- RuNi4Si10 [C2/m], platinum dopant on a nickel site (site 2 of 2), 1 out of 12: DFT (r2SCAN) average DOS within approximately ±0.4 eV of the Fermi level 0.233 states/eV per atom
- magnesium germanium nitride (MgGeN2) [I-42d], (110) face, 8.3 Å thick layer: DFT-LDA E_vac − E_VBM 5.5 eV
- Mg3Cd3SSe5 [Cm]: SevenNet-0 (machine-learned potential) Voigt–Reuss–Hill shear modulus 15.81 GPa, E_Hill 42.51 GPa, highest zone-center phonon frequency of the computed cell 302.8 cm^-1, energy relative to the composition-weighted average of Cd6SSe5 and Mg6SSe5 in their P31m forms 4.299 meV per atom, ν (Hill average) 0.344, polycrystalline longitudinal sound velocity 3.998 km/s
- (110) InSnBi surface [F-43m], 12.9 Å thick layer: hybrid DFT (HSE06) (remark: doubtful: it includes the strain energy of another functional's geometry) surface energy γ 0.3 J/m2
- Ta2W3S5Se5 [Cm], phosphorus dopant on a selenium site (site 1 of 5), 1 out of 15: vdW-DF-cx average DOS within approximately ±0.4 eV of the Fermi level 0.326 states/eV per atom
- Fe11Si5 [Pm-3m], molybdenum dopant on an iron site (next to 3 Fe and 5 Si), 1 out of 22: DFT (PBEsol) average DOS within approximately ±0.4 eV of the Fermi level 0.781 states/eV per atom, electron spin polarization in an energy window around EF 30.24 %, net spin magnetic moment per cell 22.94 Bohr magnetons, maximum spin magnetic moment on a single atom 2.553 Bohr magnetons
- InGa2Al3Sb4P2 [P1]: DFT (PBEsol) hole effective mass mh* harmonically averaged over directions 0.178 m_e, energy relative to the composition-weighted average of InGa2Al3Sb6 and InGa2Al3P6 in their R3 forms 37.34 meV per atom
- YAlN2 [P-4m2], tin dopant on an aluminum site, 1 out of 8: DFT (r2SCAN) substitution energy 3.4 eV
- Sc3As2Te [P6_3/mmc], neutral arsenic monovacancy, 48-atom host supercell: DFT (PBEsol) average DOS within approximately ±0.4 eV of the Fermi level 0.361 states/eV per atom
- Cd2STe [I-42d], neutral Te-on-S antisite, 40-atom cell: DFT (PBEsol) calculated maximum gap around the Fermi energy 0.693 eV, calculated energy gap between occupied and unoccupied states 0.693 eV
- Gd2S3-type Sc2O3 [Pnma], (100) surface, 8.4 Å film: hybrid DFT (HSE06) mean nearest-neighbor separation 2.081 Å, slab thickness between the outermost nuclei 7.602 Å, shortest interatomic distance 2.016 Å
- YRh4Ga6 [P-6m2], platinum dopant on a rhodium site (9-fold site), 1 out of 12: rev-vdW-DF2 (remark: doubtful: it includes the strain energy of another functional's geometry) substitution energy -0.3 eV
- La2BiO2 [I4/mmm], sodium dopant on a bismuth site, 1 out of 5: DFT (r2SCAN) lattice constant a 4.127 Å, cell length c 13.93 Å, average distance from the dopant site to its 20 nearest neighbors 3.865 Å, lattice volume change on a per-atom basis 0.306 %
- (010) NiCo2Se4 surface [C2/m], 8.9 Å thick layer: DFT-LDA (remark: doubtful: it includes the strain energy of another functional's geometry) surface energy γ 0.9 J/m2
- (010) BaHfSe3 surface [Cmcm], 10.7 Å thick layer: optB88-vdW CBM depth below vacuum 3.8 eV
- Nb4SiBi2, (100) film, about 10 Å thick (on the ordered crystal's own axes): hybrid DFT (HSE06) work function φ 4.3 eV
- Ti4TaN4 [I4/m]: r²SCAN+D3(BJ)-ATM+SOC (remark: doubtful: it includes the strain energy of another functional's geometry) formation enthalpy -1.8 eV/atom
- AlB2P2As [I-4m2]: DFT (PBEsol) (remark: without LO-TO splitting) highest Γ-point phonon frequency 693 cm^-1
- VW3 [Fm-3m], neutral W vacancy (next to 8 W), 32-atom cell: DFT (r2SCAN) average DOS within approximately ±0.4 eV of the Fermi level 0.555 states/eV per atom
- TaTe3 [P21/m], sheet, 2 layers: TASK work function φ 4.2 eV
- La2Ir3AgSb4 [P-4m2], platinum dopant on an iridium site (4-fold site), 1 out of 12: DFT (r2SCAN) substitution energy -1.1 eV
- Fe4Al3, film with its surfaces parallel to the (001) planes, t_film ≈ 10 Å, surface ∥ parent {100}_cubic, outermost Al → Ga: hybrid DFT (HSE06) magnetization M 1.5 Bohr magnetons per atom
- (001) CsTiTe2 surface [C2/c], 5.9 Å thick layer: DFT (PBEsol) (remark: doubtful: the gap is so narrow that the bands may be crossed or inverted) calculated band gap Eg 0.1 eV
- Ru2ZnAl3 [P4/mmm], (101) surface, 11.7 Å film: HISS+SOC calculated band gap Eg 0.0 eV
- WVO4 [P-421m], Nb substituting for W, 25% Nb: DFT (r2SCAN) average DOS within approximately ±0.4 eV of the Fermi level 0.296 states/eV per atom, electron spin polarization in an energy window around EF 70.72 %, maximum spin magnetic moment on a single atom 1.859 Bohr magnetons
- Mg2TaPt3 [P4/mmm]: r²SCAN+SOC mean atomic volume 16 A^3/atom
- Ba3W2O9 [R-3m], rubidium dopant on a barium site (site 2 of 2), 1 out of 6: DFT (PBEsol) net spin magnetic moment per cell 1 Bohr magnetons, maximum spin magnetic moment on a single atom 0.138 Bohr magnetons
- Ba2Pd3As3 [Immm], neutral arsenic monovacancy (3-fold site), 32-atom host supercell: DFT (r2SCAN) average outward displacement of the defect's nearest neighbors 0.237 Å, largest displacement magnitude among host-lattice atoms 0.367 Å
- (11-20) IrRh2Pt surface [R-3m], 6.8 Å thick layer: HSE12s average DOS within approximately ±0.2 eV of the Fermi level 0.802 states/eV per atom
- ZrSn2Se6 [R-3], 2D form, 1-layer: DFT-LDA CBM depth below vacuum 6.0 eV
- Na2PtTe2 [Cmc2_1], neutral tellurium monovacancy (7-fold site), pure-element reservoirs, 30-atom supercell: hybrid DFT (HSE06) (remark: doubtful: it includes the strain energy of another functional's geometry) energy of formation 2.7 eV
- (001) Sc3GeS2 surface [Immm], 11.2 Å thick layer: DFT (PBEsol) surface energy γ 1.2 J/m2